Simulation summary

DFT-r2SCAN run on Hf4Ni7Ge6 (space group Im-3m), +1.5% biaxial strain in the (001) plane finished: mass density = 10.61 g/cm^3, average nearest-neighbor distance = 2.518 angstrom, smallest first-neighbour distance of nickel = 2.424 angstrom, distance from nickel to the furthest atom in its first coordination sphere = 2.511 angstrom, out-of-plane strain ε_⊥ for the (001) orientation = -1.551 %
DFT-PBEsol run on cubic cesium bromide (space group F-43m) finished: mass density = 2.735 g/cm^3, average nearest-neighbor distance = 3.475 angstrom, lattice constant a = 8.025 angstrom, shortest Cs nearest-neighbor distance = 3.475 angstrom; vs measured: CsBr (phase not stated): density 4.44 g/cm³ (cubic)
DFT-PBE run on Pb2SnTiSe6 (space group Pmm2) finished: mass density = 5.724 g/cm^3, average nearest-neighbor distance = 2.603 angstrom, lattice constant a = 4.656 angstrom, b lattice parameter = 10.45 angstrom, cell parameter along the c axis = 6.288 angstrom, average first-shell bond length around the Se site = 2.689 angstrom
PBE+D3(BJ) run on monoclinic SeTeZr (space group Pm) finished: mass density = 6.091 g/cm^3, average nearest-neighbor distance = 2.749 angstrom, lattice constant a = 6.590 angstrom, b lattice parameter = 3.792 angstrom, cell parameter along the c axis = 13.10 angstrom, β angle of the conventional unit cell = 97.39 deg
DFT-PBE run on CuAu-ordered GaInSb2 finished: mass density = 5.351 g/cm^3, average nearest-neighbor distance = 2.754 angstrom, lattice constant a = 4.540 angstrom, cell parameter along the c axis = 6.444 angstrom, average In-site bond length (4 nearest neighbors) = 2.847 angstrom
DFT-PBE run on monoclinic AuBr3Cs (space group C2/m) finished: mass density = 5.084 g/cm^3, average nearest-neighbor distance = 2.800 angstrom, lattice constant a = 14.21 angstrom, b lattice parameter = 7.941 angstrom, cell parameter along the c axis = 7.937 angstrom, β angle of the conventional unit cell = 123.8 deg
DFT-r2SCAN run on orthorhombic O8SiSnZr2 (space group Pmmm) finished: mass density = 5.499 g/cm^3, average nearest-neighbor distance = 1.961 angstrom, lattice constant a = 3.110 angstrom, b lattice parameter = 6.578 angstrom, cell parameter along the c axis = 6.748 angstrom, average Zr-site bond length (6 nearest neighbors) = 2.094 angstrom
DFT-PBE run on Sr2HfZrO6 (space group P4/mmm) finished: mass density = 6.253 g/cm^3, average nearest-neighbor distance = 2.245 angstrom, lattice constant a = 4.156 angstrom, cell parameter along the c axis = 8.315 angstrom, average Zr-site bond length (6 nearest neighbors) = 2.083 angstrom